First-principles data

amorphous SiO$_2$ film surface with an areal OH density of 4.1/nm², MoCl5 adsorbed on a full inhibitor layer of ethanol (bound by EtOH + OH* → C2H5O* + H2O; 3.4 per nm²), less one molecule per cell,, cell footprint 1.45 nm², gas pressure set to 10 Pa | transition-state theory on HSE06-D3(BJ)//r2SCAN+rVV10 (remark: not checked against measurements; one patch of a glass that a learned potential made; the slab has a lower form; with estimated vibrations) | common logarithm of the fraction of sites occupied by the intact molecule at equilibrium at 400 °C, disregarding reactions: -5.6